{"formula": "PbGe0.75Ti0.25O3/NaSbO3, (001) orientation, at the in-plane lattice constant of SrTiO3", "xc": "a dielectric-dependent hybrid+SOC", "remark": "this method failed a lab check: barrier for electrons", "electron barrier from the first layer into the second [eV]": -1.06}